First-principles data

We ran HSE06 hybrid DFT on a Co<sub>Rh</sub> center (site 2 of 2) in BaRh<sub>2</sub>Si<sub>2</sub> (space group P2<sub>1</sub>/c, No. 14) (6.25% Co) and found that its density of states N(E) averaged over approximately E<sub>F</sub> ± 0.4 eV is 0.244 states/eV per atom. When a neutral Al interstitial in Sr4Mg3Al (space group P4/mmm) (32-atom cell) is calculated with HSEsol, the density of states N(E) averaged over approximately E<sub>F</sub> ± 0.4 eV is 0.627 states/eV per atom. When a V<sub>N</sub> (q = 0) center (4-fold site) in Zr<sub>5</sub>N<sub>5</sub>O<sub>2</sub> (space group C2/m, No. 12) (36-atom cell) is calculated with HSEsol, the density of states N(E) averaged over approximately E<sub>F</sub> ± 0.4 eV is 0.118 states/eV per atom. When a Pt<sub>Nb</sub> center in Nb (space group Im-3m, No. 229) (1 in 32) is calculated with DFT (PBEsol), the density of states N(E) averaged over approximately E<sub>F</sub> ± 0.4 eV is 1.266 states/eV per atom. When a V<sub>Au</sub> (q = 0) center (site 2 of 3) in Sr<sub>2</sub>Au<sub>4</sub>CuSi<sub>3</sub> (space group P-4m2, No. 115) (30-atom cell) is calculated with MS0, the density of states N(E) averaged over approximately E<sub>F</sub> ± 0.4 eV is 0.367 states/eV per atom. When Sc<sub>2</sub>Rh<sub>5</sub>B<sub>2</sub>Ge (space group P4/mbm, No. 127) is calculated with DFT-LDA, the density of states N(E) averaged over approximately E<sub>F</sub> ± 0.4 eV is 0.276 states/eV per atom. We ran HSE06 hybrid DFT on Hf<sub>2</sub>AgZn<sub>2</sub> (space group P4/mbm, No. 127) and found that its density of states N(E) averaged over approximately E<sub>F</sub> ± 0.4 eV is 0.446 states/eV per atom. When a V<sub>C</sub> (q = 0) center (next to 6 Ta) in Zr<sub>2</sub>Ta<sub>3</sub>C<sub>5</sub> (space group I4/mmm, No. 139) (50-atom cell) is calculated with DFT (PBEsol), the density of states N(E) averaged over approximately E<sub>F</sub> ± 0.4 eV is 0.282 states/eV per atom. When an As<sub>P</sub> center (next to 2 Pd and 2 Si) in PdSi<sub>2</sub>P<sub>3</sub> (space group Imm2, No. 44) (1 in 15) is calculated with HSE06 hybrid DFT, the density of states N(E) averaged over approximately E<sub>F</sub> ± 0.4 eV is 0.095 states/eV per atom. When SrPd<sub>2</sub>SiAs (space group I4mm, No. 107) is calculated with r2SCAN+D3(BJ), the density of states N(E) averaged over approximately E<sub>F</sub> ± 0.4 eV is 0.453 states/eV per atom. When a V<sub>Nb</sub> (q = 0) center in Nb<sub>2</sub>Cr (space group I4/mmm, No. 139) (27-atom cell) is calculated with r2SCAN meta-GGA, the density of states N(E) averaged over approximately E<sub>F</sub> ± 0.4 eV is 1.107 states/eV per atom. When a V<sub>Fe</sub> (q = 0) center in FeSb<sub>2</sub>O<sub>6</sub> (space group P4<sub>2</sub>/mnm, No. 136) (36-atom cell) is calculated with HSE06 hybrid DFT, the density of states N(E) averaged over approximately E<sub>F</sub> ± 0.4 eV is 0.094 states/eV per atom, the DOS spin polarization near E<sub>F</sub> is -95.00 %, the total spin magnetic moment of the cell is 14.02 Bohr magnetons and the largest local spin magnetic moment μ<sub>spin</sub> is 4.210 Bohr magnetons.